First-principles data

According to a collision-limit estimate on r2SCAN-D4//PBE0-D3(BJ), the gas-phase reaction ZrCl3(NHMe) → ZrCl3 + NHMe (remark: not checked against measurements) has a log10 of an upper bound on the high-pressure rate constant in s⁻¹ at 200 °C of -23.1, a log10 of an upper bound on the high-pressure rate constant in s⁻¹ at 300 °C of -15.8 and a log10 of an upper bound on the high-pressure rate constant in s⁻¹ at 400 °C of -10.7.
At the rev-vdW-DF2 level, CCN* on Si-terminated t-MoSi2(112) shows a d(C_ads–Si_surf), shortest of 1.90 Å, a d(C_ads–Mo_surf), shortest of 2.33 Å, a d(N_ads–Si_surf), shortest of 1.82 Å, an internal C-C bond length of the adsorbate of 1.37 Å and a length of the C–N bond in the adsorbed state of 1.26 Å.
According to r2SCAN+rVV10, a top Hf atom (originally bonded to 5 O) carrying 3 HCOO (the surface has 3 H on its O atoms) on bare amorphous HfO2 surface (1.19 nm² cell) (remark: a state may be metastable; one patch of a glass that a learned potential made) has a net Bader charge on the Hf atom of 2.78 e, a summed ligand Bader charge of -2.22 e, a Δz(Hf), outward positive of 0.84 Å, a length of the shortest bond between Hf and a surface atom of 2.00 Å and a remaining surface coordination of the Hf atom, ligands excluded of 4.
At the transition-state theory on rev-vdW-DF2//r2SCAN+rVV10 level, the reaction H* + H* → H2(g) (recombinative desorption) at neighbouring atoms of two dimers in one row (Si-H and Si-H) on hydrogen-terminated Si(001)-2×1 surface, in-plane strain −3.0% (positive = tensile) (2.22 nm² cell) (remark: r2SCAN+rVV10 missed its lab check on barriers) shows a log10 of the rate coefficient for crossing the barrier, in s⁻¹, at 400 °C of -1.2, a log10 of the rate coefficient for crossing the barrier, in s⁻¹, at 600 °C of 2.4, a log10 of the rate coefficient for crossing the barrier, in s⁻¹, at 800 °C of 4.7 and a log10 of the rate coefficient for crossing the barrier, in s⁻¹, at 1000 °C of 6.2.
According to r2SCAN, wurtzite GaN co-doped with Ca (8.33% of cation sites) and Zr (8.33% of cation sites) ((0001) film at -2% biaxial strain, one quasi-random Ga40Ca4Zr4N48 cell) (remark: the same calculation in r2SCAN+rVV10 missed its lab check) has a basal-plane high-frequency permittivity ε∞,11, 3 ∥ c of 5.62 and an ion-clamped dielectric constant parallel to c of 5.90.
At the r2SCAN level, WC in P-6m2 shows a Fermi-level density of states D(EF) of the bulk crystal of 0.135 states/(eV atom).
At the r2SCAN ΔSCF level, a hydroxyl's O at interstitial H (charge +1) in amorphous In-Ga-Zn oxide (In:Ga:Zn = 3:2:1) (remark: a learned potential made the glass; some sites include a lasting rearrangement of the glass) shows an O 1s ΔBE spread (1σ over 8 sites) of 0.30 eV.
At the r2SCAN-D4//PBE0-D3(BJ) level, gaseous Bi(NMe2) (remark: a ground state's spin is unsure) shows a broken-symmetry (BS) singlet energy referenced to the triplet of 15.4 kJ mol⁻¹.
At the ωB97X-D3(BJ) level, gaseous TaCl5(SMe2) (name: pentachloro(dimethyl sulfide)tantalum) shows a maximum Cl-Ta-S angle of 179 °.
According to r2SCAN+rVV10, a wurtzite Al0.67Sc0.33N(0001) film sandwiched between two Al(111) electrodes under short-circuit boundary conditions (8 cation planes thick, ordered alloy with zigzag chains of the rarer cation, fcc Al strained to fit the film, abrupt single-domain model, with 1/3 N removed and 1/3 O added for each outermost cation at its top interface, polarized away from the top interface, planes counted from the interface that the polarization points away from) (remark: not checked against measurements) has an out-of-plane polar off-centering of cations relative to anions in cation plane 2 of 0.51 Å, an out-of-plane polar off-centering of cations relative to anions in cation plane 3 of 0.51 Å, an out-of-plane polar off-centering of cations relative to anions in cation plane 4 of 0.51 Å, an out-of-plane polar off-centering of cations relative to anions in cation plane 5 of 0.51 Å, an out-of-plane polar off-centering of cations relative to anions in cation plane 6 of 0.51 Å and an out-of-plane polar off-centering of cations relative to anions in cation plane 7 of 0.50 Å.
At the PBE0-D3(BJ)//ωB97X-D3(BJ) level, the gas-phase ligand-exchange reaction Co(CH2CHCH2)(CO)3 + SiH3N(CH3)2 → Co(N(CH3)2)(CO)3 + SiH3CH2CHCH2 (remark: not checked against measurements) shows a 298 K activation enthalpy for the triplet channel measured from the separated-reactant asymptote of 178.5 kJ mol⁻¹.
At the DD-r2SCAN level, a nearest-neighbor Li_Mg–V_Mg pair in rock-salt magnesium monoxide (in its lowest form at each charge) (remark: not checked against measurements) shows a relaxation volume in charge state -1 with the Fermi level at the valence band maximum of 2.6 Å3 and an Ω_rel for q = -1 with EF at the conduction-band minimum of -7.8 Å3.
At the r2SCAN level, a Zn atom (neighbours O at 1.92, 1.97, 1.99 and 2.14 Å; nearest metal Ga at 3.00 Å; 4.4 Å from the defect) at an O vacancy (charge +1; the missing O was bonded to 4 Zn; nearest metals Zn at 1.7 Å, Zn at 1.7 Å, Zn at 2.2 Å, Zn at 3.2 Å and Zn at 3.3 Å) in amorphous Ga-Zn oxide (Ga:Zn = 1:2) (remark: a learned potential made the glass; the structure isn't a minimum in HSE06; this form is never the stable one in HSE06) shows an integrated s spin density within the atom's PAW sphere of 0.002 electrons, a p-projected spin density integrated over the atomic PAW sphere of 0.003 electrons and a d-projected spin population within the atomic PAW sphere of 0.003 electrons.
At the PBEsol + Landauer transport level, substitutional Al (on Ti) at the (113) twin interface in Strukturbericht C54 TiSi2 (1.4 solute atoms per nm², with a the shortest axis and c the longest) (remark: the same calculation in r2SCAN missed its lab check on pure metals' clean boundaries; may not be converged) shows a solute-induced increase in specific grain boundary resistance of 0.25 fΩ m², a RA of 1.91 fΩ m², a mean electron reflectance of 53.4 % and a G/A (Landauer) of 0.2799 ×10¹⁵ S/m².
According to PBEsol, a rutile TiO2/HfO2 (100) superlattice (3 and 1 cation planes in turn, stress-free, space group P2) (remark: not checked against measurements) has a theoretical band gap Eg of 2.18 eV.
According to ωB97M-V//ωB97X-D3(BJ), the gas-phase dissociation Ir(MeCp)2⁺ → Ir(MeCp) + MeCp⁺ (remark: not checked against measurements; a ground state's spin is unsure) has a dissociation energy (T = 0 K) of 8.80 eV.